DFT results

[DFT (r2SCAN)] PbSi2 [I4/mmm, No. 139]: average DOS within approximately ±0.2 eV of the Fermi level = 0.430 states/eV per atom
[r2SCAN+D3(BJ)] CO8Si3 [C2/m, No. 12] (remark: without LO-TO splitting): highest-frequency Γ mode without LO–TO splitting = 1005 cm-1
[SevenNet-0+D3(BJ) (machine-learned potential)] BiIn2SbTe6 [R3m, No. 160]: formation energy per atom = -0.25 eV per atom
[GFN1-xTB (tight binding)] B5InP6 [P-62m, No. 189]: minimum optical phonon frequency ω_min at the Γ point (imaginary modes negative) = -385.0 cm-1
[DFT-PBE] FeNi [Cm, No. 8], (001) biaxial strain, ε = -1%: first-shell Fe bond distance (max.) = 2.565 Å, strain component in the direction normal to (001) = 1.121 %
[DFT (r2SCAN)] BeS4Zn3 [P3m1, No. 156], biaxially strained by +2% in the (11-20) plane, cell otherwise fixed: CBM effective mass = 0.22 m₀
[WC] In2Al2P3As [Pm] (remark: doubtful: it includes the strain energy of another functional's geometry): formation energy per atom = -0.36 eV per atom
[r2SCAN+rVV10] wurtzite tin monocarbide [P63mc, No. 186], initial structure: wurtzite: theoretical smallest valence-to-conduction band gap at the same k-point = 1.186 eV
[PET-OMAD-S (machine-learned potential)] AsGa2N [P-4m2, No. 115]: c44 = 64.00 GPa, ν_H = 0.256, empirical-model Hv = 9.136 GPa, longitudinal wave speed c_L in a polycrystal = 5.651 km/s, shear sound speed (polycrystalline) = 3.237 km/s, Debye temperature from elastic constants = 421.2 K
[DFT-PBEsol] O6Sr2TiZr [I4/m, No. 87]: average volume per atom = 12.7 A^3/atom
[PBE0@PBE] InGaAl2O6 [Cm], +3% biaxial strain in the (010) plane: theoretical energy gap = 4.84 eV
[DFT-PBE] Hg2Ca2AsSb [P4mm]: crystallographic density D_x = 5.889 g cm⁻³, average nearest-neighbor distance = 2.851 Å, unit-cell parameter a = 5.676 Å, c = 5.934 Å, mean radius of the first coordination shell around the mercury site = 2.776 Å
[rigid-ion Morse (force field)] β-Li2TiO3 [C2/c], +1% biaxial strain in the (100) plane: E_strain = 0.966 meV atom⁻¹, average in-plane stress (tensile positive) = 1.662 GPa
[DFT-PBE] AuNi2Sn [P42/mmc, No. 131]: crystallographic density D_x = 11.97 g cm⁻³, average nearest-neighbor distance = 2.669 Å, unit-cell parameter a = 6.170 Å, c = 6.309 Å
[PET-MAD-S 1.6 (machine-learned potential)] AlGaNP [Cm, No. 8], (010) biaxial strain, ε = -2%: average volume per atom = 14.6 A^3/atom
[DFT-PBEsol] Cu10HfSr [P6/mmm, No. 191], (10-10) biaxial strain, ε = +0.75% (remark: doubtful): strain component in the direction normal to (10-10) = -0.783 %